InGaZnO4 (amorphous, quench rate = 3 K/ps), O atom (neighbours In at 2.08 Å (which has 5 O), In at 2.12 Å (5 O), In at 2.17 Å (6 O); 2.54 Å from the defect) at an O vacancy holding two H (charge 0; as two H on metals; the missing O was bonded to 1 In, 1 Ga and 2 Zn; nearest metals Ga at 1.9 Å, Zn at 2.2 Å, In at 2.4 Å, Zn at 2.5 Å and Ga at 3.5 Å) / r²SCAN (remark: not checked against measurements; a learned potential made the glass; with the core hole its sign may differ) / initial-state O 1s binding energy relative to the average for oxygen in the defect-free film -0.03 eV / initial-state O 1s core-level binding energy shift relative to the same atom in the defect-free structure -0.80 eV